Simulation summary

Compound  Symmetry  Method  Result
Y2Zn17  R-3m  r²SCAN  percent change of axes for 1 percent of volume (a) 0.34; percent change of axes for 1 percent of volume (c) 0.33
AgZnPS4  I-4  r²SCAN  percent change of axes for 1 percent of volume (a) 0.44; percent change of axes for 1 percent of volume (c) 0.12
YNiSn  Pnma  r²SCAN  percent change of axes for 1 percent of volume (a) 0.43; percent change of axes for 1 percent of volume (b) 0.32; percent change of axes for 1 percent of volume (c) 0.25
apatite Ca5(PO4)3F  -  r²SCAN  percent change of axes for 1 percent of volume (a) 0.39; percent change of axes for 1 percent of volume (c) 0.21
Ag2HgSiSeS3  Cm  r²SCAN  percent change of axes for 1 percent of volume (a) 0.20; percent change of axes for 1 percent of volume (b) 0.46; percent change of axes for 1 percent of volume (c) 0.34
Cu2MgSnSe4  P-42m  r²SCAN  percent change of axes for 1 percent of volume (a) 0.33; percent change of axes for 1 percent of volume (c) 0.34
ordered Hf0.5Zr0.5O2  Cmmm  r²SCAN  percent change of axes for 1 percent of volume (a) 0.39; percent change of axes for 1 percent of volume (b) 0.41; percent change of axes for 1 percent of volume (c) 0.20
clinopyroxene MgGeO3  C2/c  r²SCAN  percent change of axes for 1 percent of volume (a) 0.36; percent change of axes for 1 percent of volume (b) 0.42; percent change of axes for 1 percent of volume (c) 0.28
PbZrO3  I4/mcm  r²SCAN  percent change of axes for 1 percent of volume (a) 0.39; percent change of axes for 1 percent of volume (c) 0.23
stannite Cu2ZnGeSe4  -  r²SCAN  percent change of axes for 1 percent of volume (a) 0.34; percent change of axes for 1 percent of volume (c) 0.33
BaAg2MgV2O8  P-3  r²SCAN  percent change of axes for 1 percent of volume (a) 0.25; percent change of axes for 1 percent of volume (c) 0.50
La2Zr2O5Se2  I4/mmm  r²SCAN  percent change of axes for 1 percent of volume (a) 0.25; percent change of axes for 1 percent of volume (c) 0.51